Computed values

Task: estimate the r²SCAN+rVV10 result for a substitutionally disordered alloy of CuGaS1.5Te0.5 [I-42d].
Answer: formation enthalpy -0.6 eV atom⁻¹

Q: What does r2SCAN meta-GGA give for Ag2GeO3 [P212121]?
A: The formation enthalpy is -1.0 eV atom⁻¹.